Computed values

[r²SCAN] ordered W0.4Mo0.6S1.8Se0.2, substitutional N impurity at the S site (N_S) (site 8 of 9) in a sheet, 11.1% N doping: a = 3.169 angstrom, lattice parameter b = 27.40 angstrom, z_max − z_min of the atomic positions = 3.716 angstrom, mean distance between the dopant and its 3 nearest neighbours = 1.999 angstrom, areal strain based on area per atom = -1.838 %
[r²SCAN] indium gallium arsenide (InGa6As7) (I-4m2), substitutional Ge impurity at the As site (Ge_As) (site 4 of 4), on 1 of 35 sublattice sites: a = 4.041 angstrom, lattice constant c = 40.32 angstrom, mean distance between the dopant and its 4 nearest neighbours = 2.491 angstrom, change in cell volume per atom = 0.029 %
[GGA-PBEsol] hexagonal LaBr3 (P63/m): a = 7.920 angstrom, lattice constant c = 4.450 angstrom, mass density = 5.202 g/cm^3, ⟨dNN⟩ = 3.063 angstrom, mean separation ⟨d⟩ between lanthanum and its 9 closest neighbors = 3.087 angstrom; vs experiment: a = 7.971, c = 4.522 Å, density 5.1 g/cm³
[r2SCAN+rVV10] ordered W0.25Mo0.75SeTe (Pmm2): a = 3.427 angstrom, lattice parameter b = 13.78 angstrom, lattice constant c = 5.913 angstrom
[r²SCAN] Sc-Ti-Pd compound ScTiPd6 (P4/mmm), substitutional Ag impurity at the Pd site (Ag_Pd) (next to 8 Pd and 4 Ti), on 1 of 24 sublattice sites: a = 3.951 angstrom, lattice constant c = 7.826 angstrom, mean distance between the dopant and its 12 nearest neighbours = 2.778 angstrom, change in cell volume per atom = 0.450 %
[r2SCAN+rVV10] Pb2SBr2 (R-3m): a = 4.287 angstrom, lattice constant c = 29.53 angstrom, mass density = 6.428 g/cm^3, ⟨dNN⟩ = 3.009 angstrom, mean separation ⟨d⟩ between sulfur and its 6 closest neighbors = 2.997 angstrom
[r²SCAN] ZrNb2CN2 (P-3m1): a = 3.185 angstrom, lattice constant c = 7.761 angstrom, mass density = 7.721 g/cm^3, ⟨dNN⟩ = 2.231 angstrom, minimum nearest-neighbour distance = 2.204 angstrom
[GGA-PBEsol] V-Fe-Al compound VFe4Al3 (P4/mmm), substitutional Pt impurity at the Fe site (Pt_Fe) (14-fold site), on 1 of 16 sublattice sites: a = 2.850 angstrom, lattice constant c = 11.41 angstrom, mean distance between the dopant and its 14 nearest neighbours = 2.676 angstrom, change in cell volume per atom = 1.537 %
[r²SCAN] LaYSbO2 (I4mm): a = 3.941 angstrom, lattice constant c = 13.70 angstrom
[r²SCAN] BiAsSe (Pnma): a = 8.206 angstrom, lattice parameter b = 3.892 angstrom, lattice constant c = 10.34 angstrom
[r²SCAN] TiTa2Ge3Si3 (C2): a = 4.841 angstrom, lattice parameter b = 8.411 angstrom, lattice constant c = 6.669 angstrom, ∠(a, c) of the conventional cell = 90.15 deg
[r²SCAN] calcium palladium oxide (Ca2PdO3) (Immm): a = 3.288 angstrom, lattice parameter b = 3.924 angstrom, lattice constant c = 12.28 angstrom, mass density = 4.915 g/cm^3, ⟨dNN⟩ = 2.090 angstrom, mean separation ⟨d⟩ between calcium and its 7 closest neighbors = 2.496 angstrom